DFT results

Task: estimate the r2SCAN meta-GGA result for orthorhombic Nb5Pd in Cmmm, orthorhombic.
Answer: electronic density of states near the Fermi level (within about 0.2 eV) 0.826 states/eV per atom

Q: What does mTASK give for trigonal LaAl2LuO6 in P3m1, trigonal?
A: The electron effective mass is 0.43 m0.

Q: What does DFT (PBEsol) give for cubic ScAlIn in F-43m, cubic?
A: The bulk resistivity at room temperature is 28.3 uOhm cm.

Task: estimate the PET-MAD-S 1.6 (machine-learned potential) result for tetragonal K2TeI4 in I4/mmm, tetragonal.
Answer: E_form -1.17 eV/atom

Q: What does r2SCAN meta-GGA give for SnSi3 in P3m1 (-3% uniaxial strain along [0001])?
A: The lattice parameter a is 4.044 Å, the lattice constant c is 6.488 Å, the D_calc is 3.668 g cm⁻³, the average nearest-neighbor distance is 2.399 Å, the smallest first-neighbour distance of silicon is 2.326 Å and the maximum first-shell bond length around silicon is 2.556 Å.

Q: What does vdW-DF-C09 give for tetragonal RbKAg2Se2 in P4mm, tetragonal?
A: The B0 is 35 GPa.

Q: What does PBEsol+DMFT give for monoclinic aluminum vanadate in P2/c, monoclinic (3 GPa)?
A: The largest paramagnetic-state d-shell local moment at long times is 0.000 μB and the maximum equal-time d-shell moment is 1.441 μB.

Task: estimate the DFT (PBEsol) result for BaSrSn2N4 in I-4 (-0.5% uniaxial strain along [110]).
Answer: lowest optical phonon frequency at Γ (imaginary shown as negative) 105.6 cm-1

Q: What does BEEF-vdW give for Bi4TeSe5 in Cm?
A: The cell volume per atom is 32.9 Å^3/atom.

Q: What does r2SCAN meta-GGA give for tetragonal TaNbWMo in P4mm, tetragonal?
A: The lattice parameter a is 3.219 Å, the lattice constant c is 6.450 Å, the D_calc is 13.76 g cm⁻³ and the average nearest-neighbor distance is 2.787 Å.
In experiments on TaNbWMo (bcc, Im-3m), the density is 13.75 g/cm³ (as-cast, near-equiatomic).

Task: estimate the r2SCAN meta-GGA result for W6Al2GaC3 in Cm.
Answer: E_form 0.04 eV/atom

Task: estimate the DFT (PBEsol) result for monoclinic NiCu2Sn4 in C2/m, monoclinic.
Answer: θD from elastic constants 278.3 K